Q: What does DFT (r2SCAN) give for P-for-Mo substitution at the CSL interface of tetragonal MoSi2(110) and WC-type TaN(0001) (N-terminated) (Γ = 1/0.71 atoms/nm², 4:9 interface supercell, twisted by 0.1°, TaN lattice strained 2.8% and 2.5%) (remark: not checked against measurements; an idealized interface, with no sites tried inside the TaN; the host has moments that may be an artifact; the fracture surfaces are metastable)?
A: The E_seg,FS (substitutional site in bulk MoSi2, solute on the MoSi2 fracture surface, negative if favourable) is -7.84 eV.

Q: What does DFT (r2SCAN) give for C in place of Si at the coincidence heterointerface of tetragonal MoSi2(110) and pure Ti(0001) (area per solute 0.71 nm², surface cell ratio 4:9, relative rotation 0.1°, residual Ti strain 2.8% / 2.5%) (remark: not checked against measurements; an idealized interface, with no sites tried inside the Ti; a lower structure may exist; a lower, rearranged form isn't counted; the conductor would break within itself first)?
A: The E_seg,FS (substitutional site in bulk MoSi2, solute on the MoSi2 fracture surface, negative if favourable) is -1.55 eV.

Q: What does DFT (r2SCAN) give for Mn substituting for Si at the coincidence interface of tetragonal MoSi2(110) with Ti-terminated TiN(111) (one solute atom per 0.71 nm², matched at 4:9 surface cells, rotated by 0.1°, TiN strained by 0.9% and 0.6%) (remark: not checked against measurements; an idealized interface, with no sites tried inside the TiN; the conductor would break within itself first)?
A: The E_seg,FS (substitutional site in bulk MoSi2, solute on the MoSi2 fracture surface, negative if favourable) is -1.42 eV.

Task: estimate the DFT (r2SCAN) result for C-for-Si substitution at the commensurate tetragonal MoSi2(110)/bcc Ta(110) interface (area per solute 1.06 nm², surface cell ratio 3:7, relative rotation 24.7°, residual Ta strain 1.4% / -3.1%) (remark: not checked against measurements; an idealized interface, with no sites tried inside the Ta; the conductor would break within itself first).
Answer: FS segregation energy from bulk MoSi2 substitution to the Ta fracture surface (negative = bound) -4.07 eV